DFT-r2SCAN run on Sr2Au4Ge3Bi (space group P-4m2) finished: interband contribution to ε2 at 0.5 eV = 84, interband contribution to ε2 at 0.75 eV = 44, interband contribution to ε2 at 1 eV = 21, interband contribution to ε2 at 1.25 eV = 20, interband contribution to ε2 at 1.5 eV = 15, interband contribution to ε2 at 2 eV = 11
DFT-r2SCAN run on V3TiB4 (space group Pmm2) finished: interband contribution to ε2 at 0.5 eV = 47, interband contribution to ε2 at 0.75 eV = 44, interband contribution to ε2 at 1 eV = 38, interband contribution to ε2 at 1.25 eV = 31, interband contribution to ε2 at 1.5 eV = 26, interband contribution to ε2 at 2 eV = 20